Calculated properties

Compound & Space group & Case & Theory & Result \\
\hline
Na4Y2ScInS8 & C2/m & - & HSE & onset of strong absorption (10 per μm) 3.519 eV; reflectance at 589 nm 17.64 %; refractive index at 589 nm 2.448; extinction coefficient at 589 nm 0.001; refractive index at 193 nm 2.587; extinction coefficient at 193 nm 1.198 \\
monoclinic Ga$_6$As$_3$P$_2$Sb & Cm, #8 & +3% axial strain in the [001] direction & r²SCAN+D3(BJ) & onset of strong absorption (10 per μm) 1.540 eV; reflectance at 589 nm 40.78 %; refractive index at 193 nm 1.184; extinction coefficient at 193 nm 2.535 \\